Computed values

crystal & space group & case & functional & remark & result & measured \\
\hline
InGa₂AlSb₄ & Pmn2₁ & - & r2SCAN+rVV10 & - & heat of formation -0.19 eV per atom & - \\
NaOs3O9 & P4/mmm & - & r²SCAN & - & D_calc 7.65 g/cm3; energy above the lowest-energy combination of other phases 26 meV per atom; cohesive energy per atom 5.11 eV per atom; electronic DOS g(E_F) 0.24 per eV per atom & - \\
VTcBC & Cmcm & - & DFT-LDA & - & TD-DFT optical penetration depth δ_p at λ = 30.4 nm 15.0 nm; TD-DFT optical penetration depth δ_p at λ = 58.4 nm 5.6 nm; 30.4 nm reflectivity calculated with time-dependent DFT 0.67 %; 58.4 nm reflectivity calculated with time-dependent DFT 29.3 % & - \\
CaYNiH₅ & I4mm & element: H & a learned potential, harmonic, on a structure that the potential relaxed and DFT didn't & - & lowest zone-center optical phonon frequency (MLIP, imaginary shown as negative) 137 cm-1; ω_max(Γ) (MLIP, no LO-TO splitting) 1645 cm-1; lowest vibrational wavenumber among modes that double the unit cell (machine-learned force field, negative when imaginary) 74 cm-1; imaginary soft-mode frequency from an ML potential (most negative value, 0 if none) 0 cm-1; highest phonon wavenumber calculated with a machine-learning force field 1649 cm-1; average phonon frequency from a machine-learning interatomic potential 670 cm-1 & - \\
AlTaO₄ & Pbcn & - & r²SCAN & - & ε_∞ (r2SCAN) 4.50 & - \\
D022 HfGa₃ & I4/mmm & - & isotropic Eliashberg theory in r2SCAN & - & isotropic Eliashberg T_c (r2SCAN) 0.0 K & - \\
Li4Mg2ON2 & R3m & - & r2SCAN+rVV10 & - & D_calc 2.06 g/cm3; energy above the lowest-energy combination of other phases 130 meV per atom; cohesive energy per atom 3.59 eV per atom & - \\
Sr₂PtGa & R3m & - & r²SCAN & - & heat of formation -0.74 eV per atom & - \\
LaAcCrS₄ & I4mm & - & r2SCAN+rVV10 & - & magnitude of the spin polarization at the Fermi level 0.0 %; E(lowest non-FM order) − E(FM) -68.6 meV per magnetic atom & - \\
Li₃SbTe₈ & I4/mmm & - & r2SCAN+rVV10 & - & second-largest principal plasma energy ħω_p as a fraction of the largest 1 & - \\
Rb₂TeS₂ & Imm2 & - & r2SCAN+rVV10 & - & mean atomic volume 31.4 Å³/atom & - \\
HgBr₂ & P4₂/mnm & - & r2SCAN+rVV10 & - & calculated bandgap energy 1.76 eV & HgBr2 (Cmc21): band gap = 3.5 eV (end member of Hg(BrxI1-x)2) \\
AgCuBr₂ & P4̄m2 & - & HSE & - & calculated bandgap energy 2.00 eV & - \\
HgI₄ & Cmcm & - & r2SCAN+rVV10, from the optical spectrum & - & Drude plasma frequency 4.59 eV & - \\
K2Pd(CN)4 & I41/amd & - & HSE & without LO-TO splitting & highest-frequency Γ mode without LO–TO splitting 2265 cm-1 & - \\
SrPb₂O₃ & P2₁3 & - & r2SCAN, averaged at 300 K & - & direction-averaged hole mass 0.32 m0 & - \\
NaNbS2 & P63/mmc & - & r²SCAN & - & heat of formation -1.43 eV per atom & - \\
CaI₂ & C2/c & temperature: 300 & Boltzmann equation in PET-MAD, on a structure that the potential relaxed and DFT didn't & - & coherence fraction κ_C/κ_L at 300 K (MLIP, BTE) 14 %; 4ph share of the total scattering rate of heat-carrying phonons at 300 K (phonon BTE with an ML potential) 19 %; Λ at κ_cum/κ_L = 0.5 (MLP-based phonon BTE, 300 K) 14.5 nm & - \\
LaAgTa4O12 & Amm2 & - & HSE & - & bandgap calculated with spin–orbit coupling (SOC) 3.26 eV & - \\
CaBiTe₂ & P4/mmm & - & r²SCAN & - & magnetic moment per atom 0.00 Bohr magnetons per atom & - \\
zinc-blende NaCl & - & - & r²SCAN & - & magnetic moment per atom 0.00 Bohr magnetons per atom & - \\
CsTlTeS₂ & Cmc2₁ & - & r2SCAN+rVV10 & - & magnetic moment per atom 0.00 Bohr magnetons per atom & - \\
PdIn & Pm-3m & - & r²SCAN & - & mean atomic volume 17.4 Å³/atom & - \\
LaRuIrBe2 & I-4m2 & - & GGA-PBEsol & - & phonon-limited resistivity along the most conductive direction at 300 K 53.71 micro-ohm cm; electrical resistivity anisotropy ratio (max/min) 1.32; resistivity due to phonon scattering at 77 K, calculated with Ziman's formula 10.27 micro-ohm cm; phonon-limited (1/ρ)(dρ/dT) at T = 300 K 0.367 % per K; Drude relaxation time at 300 K 11.0 fs; PBEsol plasma energy 2.76 eV & - \\
SrPdN & P4₂/mmc & - & isotropic Eliashberg theory in PBEsol & - & isotropic Eliashberg T_c 0.0 K & - \\
fluorite-type PtSn₂ & Fm3̄m & - & GGA-PBEsol & - & electrical resistivity of a square nanowire 8 nm wide at 300 K 22.3 micro-ohm cm & - \\
YSbSe & P4/nmm & - & r2SCAN, from the optical spectrum & - & Drude plasma frequency 4.78 eV & - \\
K₂SnWO₆ & Fm3̄m & temperature: 300, grain: 20 & Boltzmann equation in PET-MAD, on a structure that the potential relaxed and DFT didn't & - & mean LTC at 300 K (phonon Boltzmann equation, machine-learned force field) 16.10 W m-1 K-1; MLIP-BTE lattice thermal conductivity κ_L in the best-conducting direction at 300 K 16.10 W m-1 K-1; min. principal κ_L (300 K, BTE, MLIP) 16.1 W m-1 K-1; ratio of κ_L along the most conductive direction to that along the least conductive at 300 K (Boltzmann transport, ML interatomic potential) 1.00; orientation-averaged phonon thermal conductivity at 300 K excluding phonon-isotope scattering (BTE with MLIP force constants) 16.41 W m-1 K-1; mean relative phonon linewidth at 300 K (BTE, machine-learning potential) 0.9 % & - \\
Mg₂PoI₂ & R3̄m & temperature: 300, bands: hse06, carriers: holes, doping: 19 & AMSET (r2SCAN's bands fitted to HSE06's, with spin-orbit coupling) & - & hole POP scattering rate at 300 K (undoped crystal) 63.5 per ps; Seebeck coefficient calculated with AMSET at 300 K and a hole concentration of 10¹⁹ cm⁻³ 221 μV/K & - \\
Cs₂BaSnTe₄ & I4̄2m & - & r2SCAN+rVV10 & - & magnetic moment per atom 0.00 Bohr magnetons per atom & - \\
LiZnGe & F4̄3m & - & r²SCAN & - & calculated bandgap energy 0.00 eV & - \\
Ni₃Si₅P & P3m1 & - & r²SCAN & - & solar absorptivity of a planar surface 44 %; plasmonic quality factor −ε_1/ε_2 at 532 nm 0.00; reflectance (532 nm) 49 %; visible light transmittance of a film 10 nm thick 23 %; ΔR between polarizations at 532 nm 3 points & - \\